Computed values

| Crystal | Space group | Method | B$_{0}$ [GPa] |
|---|---|---|---|
| tetragonal Ba-Pd-In-Ga compound Ba$_{2}$Pd$_{4}$InGa$_{3}$ | P$\bar{4}$m2 | r²SCAN | 73 |
| orthorhombic lanthanum platinum aluminum germanide LaPtAlGe | Cmcm | r²SCAN | 104 |
| tetragonal W-Rh compound WRh$_{8}$ | I4/mmm | r²SCAN | 288 |
| chalcopyrite MgSnAs$_{2}$ | - | r2SCAN+rVV10 | 55 |
| MgFe2SnO6 | R3 | r2SCAN+U | 188 |
| tetragonal strontium rhodium germanide SrRh$_{2}$Ge$_{2}$ | I4/mmm | r²SCAN | 90 |
| FeRu6Ga5 | Cmmm | r²SCAN | 228 |
| orthorhombic LiBi$_{3}$O$_{4}$Br$_{2}$ | Amm2 | r²SCAN | 48 |
| tetragonal Ta-Mo-Fe compound Ta$_{5}$Mo$_{4}$Fe | P4/mmm | r²SCAN | 232 |
| trigonal silver nickel sulfide AgNi$_{2}$S$_{3}$ | P$\bar{3}$m1 | r²SCAN | 73 |
| monoclinic Zr-Pd-Ga compound Zr$_{3}$PdGa$_{3}$ | C2/m | r²SCAN | 131 |
| monoclinic silver scandium fluoride AgScF$_{4}$ | P2$_{1}$/c | r²SCAN | 45 |
| Heusler Co2FeSn | Fm-3m | r²SCAN | 182 |
| LaY2Cu3 | P4/mmm | r²SCAN | 68 |
| orthorhombic BaMo$_{2}$O$_{5}$(SeO$_{3}$)$_{2}$ | Cmc2$_{1}$ | r²SCAN | 54 |
| fresnoite-type Ba$_{2}$VSi$_{2}$O$_{8}$ | - | r2SCAN+U | 90 |
| Y3NiZn3Ge2 | P-62m | r²SCAN | 89 |
| BaPdSi3 | I4mm | r²SCAN | 81 |
| orthorhombic Sr-Sn compound Sr$_{3}$Sn$_{5}$ | Cmcm | r²SCAN | 36 |
| orthorhombic terbium nickel germanide TbNiGe$_{3}$ | Cmmm | r²SCAN | 108 |
| tetragonal Cs-Hg compound Cs$_{5}$Hg$_{19}$ | I4/m | r²SCAN | 17 |
| cubic manganese aluminum chromium sulfide MnAlCr$_{4}$S$_{8}$ | F$\bar{4}$3m | r²SCAN | 88 |
| tetragonal Ba-Zn-Sn compound BaZnSn | P4/nmm | r²SCAN | 34 |
| orthorhombic PbGaO(BO$_{3}$) | Pnma | r²SCAN | 78 |